Calculated properties

compound  symmetry  case  theory  remark  result
wurtzite CdS (P6₃mc) in which 2.78% of the Cd sites hold Ga, a dopant density of 5.5×10²⁰ cm⁻³  -  neutral dopants in a periodic supercell, lattice constants fixed at the undoped r2SCAN+rVV10 values, without SOC  LAK on r2SCAN geometries  the same calculation in HSE06 missed its lab check  Moss–Burstein shift from rigid-band filling of the pure host to the same electron concentration 1.026 eV; optical mass m_opt of the unperturbed host bands filled to the same electron concentration 0.382 m_e; unscreened plasma frequency ħω_p (rigid-band model of the undoped host, same electron density) 1.41 eV
clean GaAs(001)-c(4×4)β  -  reaction Bi(CH3)3(g) → Bi(CH3)2* + CH3* (dissociative adsorption) at the two atoms of one dimer (bare As and bare As), the dimer is the middle one of its block, 1.28 nm² cell  r2SCAN+rVV10  -  r(Bi-As), bond formed, in the product geometry 2.76 Å; r(C-As), bond formed, in the product geometry 1.97 Å
clean (0001) surface of cobalt  -  O atom (bonded to Mo, and to 3 Co of the surface) of intact adsorbed MoOCl4, 1.19 nm⁻² coverage  PBEsol ΔSCF on r2SCAN+rVV10 geometries  its lab check passed, but had no case like this; at best metastable, as a reacted form is lower  BE(O 1s) relative to the Fermi edge with single-line experimental calibration 530.92 eV
reaction Hf(CH3O)(MeCp)2(CH3)* → Hf(MeCp)2(CH3)* + CH3O* on Hf/N-terminated HfN(100)  -  -  rev-vdW-DF2  -  hafnium-oxygen distance in the activated complex (bond being broken) 3.51 Å; absolute value of the transition-state imaginary frequency, frozen slab 97 cm-1; net Bader charge on the adsorbate in the activated complex -0.81 e; ZPE(TS) − ZPE(reactant state) 0.04 eV
baddeleyite (ZrO2)  -  Ga_Zr, charge 0, spin 1/2, about C1 symmetry, nucleus: O with 3 Zr at 2.05 to 2.20 Å, 2.73 Å from the atom with the most spin  DD-PBE0 on HSE06 geometries  a lower, rearranged state exists  ¹⁷O isotropic hyperfine coupling constant -9.75 MHz; ¹⁷O dipolar hyperfine coupling T (A∥ = a_iso + 2T) -8.96 MHz; ∫(ρ↑ − ρ↓) dV over the atom's Voronoi cell 0.051 electrons
polar orthorhombic (Pca21) Hf0.5Zr0.5O2 with La on 12.5% of the cation sites, Ti on 6.25% of the cation sites and compensating vacancies on 3.12% of the O sites  -  stress-free, one quasi-random Hf13Zr13La4Ti2O62 cell, single domain, axis 1 the long one and 3 along the polarization as counted from fluorite  DFT-PBEsol  not checked against measurements; functionals disagree widely  piezoelectric coefficient d33 0.0 pm/V; d33,f with in-plane substrate clamping, along c -0.04 pm/V
zinc-blende CdTe  F-43m  Tc_Cd, M_tot = 4 μ_B at q = +1, M_tot = 5 μ_B at q = 0  DD-r2SCAN  the spin is unsure; such values missed their lab check  vertical emission energy for radiative capture of an electron by the defect in charge state +1 1.22 eV; E_abs for hole photoemission to the valence band from q = +1 (vertical) 0.58 eV
MoN  Pnma  interstitial F, most stable site, F next to 3 Mo and 4 N, host N displaced off the lattice sites, F taken from F2 gas  DFT (r2SCAN)  not checked against measurements; the defect's cell may have distorted, which slightly raises its energy  E_sol (no ZPE) 1.46 eV; zero-point-corrected energy of solution ΔE_sol 1.52 eV
alpha-quartz SiO2  -  Ge_Si–K_i, charge 0, spin 1/2, about C1 symmetry, nucleus: O with 1 Si at 1.60 Å, 1 Ge at 1.83 Å and 1 K at 2.88 Å, 1.83 Å from the atom with the most spin  r2SCAN on HSE06 geometries  this charge is never the stable one  nuclear quadrupole coupling constant of ¹⁷O -5.51 MHz; ∫(ρ↑ − ρ↓) dV over the atom's Voronoi cell 0.022 electrons
Si3Ge (space group P-4m2) in which Ti replaces 6.25% of the Ge atoms (7.5×10²⁰ cm⁻³)  -  non-SOC calculation, ordered alloy host at its undoped r2SCAN lattice constants, periodic neutral impurity array  HSE06 on r2SCAN geometries  not checked against measurements  mean energy of the Ti d level in the conduction band relative to the VBM 1.74 eV; Ti d-band minimum in the conduction band (relative to E_V) 1.16 eV; energy above the valence band edge of the top of the Ti d level in the conduction band 2.31 eV; Ti d-level filling in the conduction band 0.0 %; Ti character of the Ti d level in the conduction band 49 %
Rh(CO)4 adsorbed on the Rh(111) surface precovered with 6.0 × 10^14 CO/cm²  -  surface cell area 1.01 nm²  optB88-vdW//rev-vdW-DF2  the same calculation in rev-vdW-DF2 missed its lab check on clean surfaces; a ligand is bound by another atom than usual; the layer rearranges into a higher form than its reference, and a lower one may exist  reaction energy to form it from solid rhodium and gaseous CH4, H2O and H2 4.80 eV; change in adsorbate binding energy from the clean surface (positive = weakened, negative = strengthened) 0.47 eV
bare monoclinic HfO2(-111)  -  surface Hf atom (bonded to 6 O, and to C of the adsorbate; 1.4 Å below the adsorbate-free surface's top heavy atom) beside intact adsorbed Pt(MeCp)Me3, coverage 0.76 per nm²  HSE06 ΔSCF on r2SCAN+rVV10 geometries  its lab check passed, but had no case like this; less sure for a transition metal in a compound  Hf 4f7/2 relative binding energy (substrate line set to zero) 0.12 eV
SiH4 adsorbed on Ni/Si-terminated NiSi(111) precovered with 1.9 (EtCp) per nm²  -  1.54 nm² cell  r2SCAN+rVV10//rev-vdW-DF2  the same calculation in rev-vdW-DF2 missed its lab check on clean surfaces; an adsorbed state may be short-lived  energy of adsorption (negative = exothermic) -0.28 eV
In-Zn-O in the amorphous phase (In:Zn at. ratio 2:1)  -  O atom (bonded to 4 In; 2.74 Å from the defect) at interstitial H (charge -1; as H on metal; nearest metals In at 1.9 Å, In at 2.0 Å, Zn at 2.9 Å, In at 3.1 Å and In at 3.1 Å)  LAK on r2SCAN geometries  such values missed their lab check; a learned potential made the glass; usually not the lowest form at this charge  C_Q (e²qQ/h) of ¹⁷O 1.67 MHz
Si-N bond breaking in silicon nitride (modeled by the cluster Si(NH2)2(OH)-N(SiH3)2) by an aqueous F⁻/NH4⁺ etchant  -  associative reaction path, 1 M etchant as a preformed complex, 3 added explicit waters  LC-ωPBE-D3(BJ)/SMD//B3LYP-D4  this method missed its lab check  relative Gibbs energy of the pre-reactive complex (25 °C, separated reactants as zero) 11.2 kJ/mol; relative Gibbs energy of TS1 (Si-F formation, 25 °C, separated reactants taken as zero) 51.7 kJ/mol; ΔG of the first intermediate (adduct) vs. separated reactants at 25 °C 1.8 kJ/mol; ΔG(separated reactants → TS2) at 25 °C (H transfer) 40.0 kJ/mol; ΔG of the second intermediate vs. separated reactants (adduct, 25 °C) 28.6 kJ/mol; TS3 free energy relative to the reactants at infinite separation (Si-O bond-forming step with H transfer, T = 25 °C) 53.2 kJ/mol
amorphous SiO2 with one OH group to six Si (modelled as Si36O75H6)  -  reaction Si-O + H2S → Si-SH + H-O of one molecule with one Si-O bond, at one 1.61 Å bond picked for a low product, with the attacked Si bonded to 4 O, and the leaving O to 2 Si at an angle of 141° to the bond  r2SCAN on r2SCAN+rVV10 geometries  not checked against measurements; the glass is a bond-switching model  ΔE(free molecule + empty glass → pre-reaction complex) 0.03 eV
PtAl2  Fm-3m  W migration by the vacancy mechanism, on Al's site, paired with a vacancy of Al  PBEsol on r2SCAN geometries  the same calculation in r2SCAN missed its lab check  Q at fixed vacancy concentration 1.59 eV
(2×1)-reconstructed Si(100) surface with each dimer atom capped by a single H  -  band of the rock of CH3 bonded to C (mixed with the skeletal bend at C bonded to two C and O; 8 modes per cell) at the reacting site after the step Si-H* + Ir(acac)3 → Si-Ir(acac)2* + Hacac, cell area 1.2 nm²  r2SCAN+rVV10  the product may have lower forms  lowest harmonic frequency in the band 1023 cm-1; max. harmonic freq. in the band 1046 cm-1
C2H6 adsorbate on a fluorinated anatase TiO2(101) slab with 5.2 nm⁻² terminal F and 5.2 nm⁻² bridging F  -  associative (non-dissociative) adsorption at 0.86 nm⁻²  HSE06-D3//r2SCAN+rVV10  not checked against measurements  adsorption energy, defined as E(adsorbate/surface) − E(surface) − E(free adsorbate) -0.24 eV
Si4O5N2 on Si(001)  -  added F atom (bonded to 1 Si at 1.60 Å; 0.3 Å into the amorphous Si4O5N2 from the interface) at a Si dangling bond (backed by three Si, a model of the Pb1 centre) with added F (charge 0; 0.4 Å into the Si from the interface) in a stack  PBEsol ΔSCF on HSE06 geometries  atoms' shifts narrowly missed their lab check; one small model of the interface  F 1s BE (vs. Si VBM, calibrated to one measured peak) 685.23 eV
the reactant complex of the gas-phase abstraction Ru(CH2CHCHCH2)(PhEt) + F → Ru(cyclo[C(CHCH3)CHCHCHCHCH])(CH2CHCHCH2) + HF  -  doublet; PhEt: ethylbenzene  ωB97M-V//ωB97X-D3(BJ)  not checked against measurements  enthalpy minus the summed enthalpies of the isolated reactants, all at 298 K -243.4 kJ/mol
NH3* dissociation to NH2* + H* on PF3/Ir(111) with 2.9 PF3 species/nm²  -  surface cell area 1.03 nm²  rev-vdW-DF2  this method missed its lab check on clean surfaces' barriers; any barrier to entering the layer is left out  TS energy vs. gas-phase reactant 0.02 eV
reaction Si3H8* → SiH3SiH2SiH2* + H* on Si-terminated MnP-type RhSi(011) (axes b < a < c) precovered with 4.4 CH2CHCH2 per nm²  -  surface cell area 1.58 nm²  harmonic transition-state theory on RPBE//rev-vdW-DF2  a bond is so stretched that an adsorbate may be little more than its pieces; the layer rearranges into a higher form than its reference, and a lower one may exist  lg(k_rev/s⁻¹) at 300 °C, site-normalised, unit coverages -8.4
HfZrO4 (hafnium zirconium oxide)  Pc  N_i, M_tot = 1 μ_B at q = -2, M_tot = 0 μ_B at q = -3  hybrid DFT (HSE06)  one charge is never the lowest (negative U); the same atoms are lower as another defect; the host also self-traps holes; such energies were too low in their lab check  vertical optical emission energy, defect to valence band, charge -3 before capture 1.28 eV; E_abs for hole photoemission to the valence band from q = -2 (vertical) 4.43 eV
wurtzite BeO  P6_3mc  Ti_i  hybrid DFT (HSE06)  the guest may have taken a host atom's site  nearest-neighbor Ti-O distance (charge state +3) 1.83 Å; nearest-neighbor Ti-O distance (charge state +2) 1.88 Å; nearest-neighbor Ti-O distance (charge state 0) 1.96 Å
S substituted for Si at the coincidence interface of tetragonal MoSi2(110) and the O-terminated α-quartz SiO2(0001) surface  -  solute occupying the most open Si site, one per 1.59 nm², surface cells matched 9:7, rotated by 19°, SiO2 strained 4.4% and 4%  DFT (r2SCAN)  not checked against measurements; an idealized interface, with no sites tried inside the SiO2; the partner has distorted  E_seg relative to a substitutional site in bulk MoSi2 (negative if bound) -2.45 eV
tetragonal SrTiO3  -  Co_Ti, M_tot = 2 μ_B at q = +1, M_tot = 1 μ_B at q = 0  DD-r2SCAN  the same atoms are lower as another defect; the spin is unsure; depends on the cell's size; may include a distortion of the host itself; such values missed their lab check  emission FWHM at 0 K for electron capture in charge state +1 0.53 eV
ScAl7N8 (scandium aluminum nitride)  Cm  B_Sc, ordered phase of the alloy  r2SCAN with HSE06 band edges + a polaron self-interaction correction  the host's gap may be too narrow  (1+/0) defect level above the top of the valence band 1.07 eV; (1+/0) defect level below the bottom of the conduction band 4.27 eV
β-Si3N4(0001) with 6.0 NH2 and 6.0 NH per nm²  -  band of the rock of NH2 bonded to Si (3 modes per cell) at the reacting site before the step N-H* + Ru(EtCp)(dmpd) → N-Ru(EtCp)* + Hdmpd (dmpd = 2,4-dimethylpentadienyl), 1.5 nm² cell  DFT-PBEsol  such values missed their lab check in r2SCAN+rVV10  intensity-weighted mean harmonic frequency 874 cm-1
Mo(211) surface carrying 16.5 adsorbed sulfur atoms per nm², with no termination before adsorption  -  reaction 1/2 S2(g) → S(surface), 0.97 nm² surface cell  RPBE//r2SCAN+rVV10  r2SCAN+rVV10 missed its lab check; a rebuilt layer, which a real surface needn't reach; r2SCAN+rVV10's magnetism here may be an artefact  mean reaction energy between zero coverage and this coverage -1.96 eV; avg. reaction energy, initial coverage 12.4 nm⁻², final coverage as stated -1.04 eV
ZrSiO4  I4_1/amd  H_i–H_i, charge +1, spin 1/2, about C1 symmetry, nucleus: Zr with 8 O at 2.16 to 2.49 Å, with the most spin  DD-PBE0 on HSE06 geometries  hardly checked against measurements for such a metal; this charge is never the stable one; much of the isotropic part may be the PAW potential's error; the isotropic part is numerically unsure by about 3 MHz; the orbital term is left out, and may be large; the isotropic part lacks core polarization  ⁹¹Zr isotropic hyperfine coupling constant 177 MHz
gaseous SbOBr3  -  name: tribromooxoantimony  G0W0@ωB97X-D3(BJ)//ωB97X-D3(BJ)  not checked against measurements  binding energy of occupied level 8 counted down from the HOMO, degenerate levels counted once 25.0 eV; binding energy of occupied level 9 counted down from the HOMO, degenerate levels counted once 25.7 eV; binding energy of occupied level 10 counted down from the HOMO, degenerate levels counted once 28.3 eV